Computed values

Q: What does optB88-vdW//rev-vdW-DF2 give for the reaction Ru(chd)(CO)3* + O* → Ru(cyclo[CH2CHCHCHCHCH])(CO)3* + OH* on Ru(0001) precovered with 5.0 O per nm² (1.59 nm² cell, chd: 1,3-cyclohexadiene) (remark: the same calculation in rev-vdW-DF2 missed its lab check on clean surfaces' barriers; the clean surface's cell may differ in width)?
A: The change in apparent activation energy relative to the clean surface, both measured from the gas phase is 0.85 eV.